Simulation summary

Experimentally, bulk Sb2Te3 (R-3m) has a band gap of 0.3 eV (300 K). A 2D sheet of antimony(III) telluride (R3̄m, No. 166) (1L) was studied in DFT (LDA), where its calculated bandgap equals 0.76 eV.
When bulk Sn4Ni3 (C2/m) is measured, the band gap is 0 eV (metallic, no gap). Within DFT (LDA), the (1 1 0) surface plane of Sn₄Ni₃ (C2/m, No. 12) (d_slab = 7.6 Å) is found to have a calculated bandgap of 0.00 eV.
Within DFT-PBE, Heusler Co₂VSi is found to have a calculated bandgap of 0.00 eV.
Si₂GeN₄ (Imma, No. 74) was studied in DFT-PBE, where its calculated bandgap equals 1.85 eV.